DFT results

DFT (PBEsol) gives a sheet of Bi2InSbSe6 an average distance from each atom to its closest neighbor of 2.791 Å, a vertical distance between the top and bottom atoms of 6.822 Å, an a-axis length of 4.038 Å, a b-axis lattice constant of 7.024 Å and a mean distance between the Se site and its first-shell neighbors of 2.890 Å.

DFT (r2SCAN) predicts that Mo in Im-3m has a bulk modulus of 275 GPa. Experiment gives it a bulk modulus of 272 GPa.

DFT (PBEsol) predicts that Ge3N4 in I-43d has an a-axis length of 6.811 Å, a density of 5.758 g/cc and an average distance from each atom to its closest neighbor of 1.849 Å. As measured, Ge3N4 (phase not stated) has a density of 5.25 g/cm³ (300 K).

HSE06@PBE predicts that ZnS in P3m1 has a calculated direct gap E_g,dir of 3.158 eV. When ZnS (zincblende, F-43m) is measured, the band gap is 3.54 eV (300 K, direct).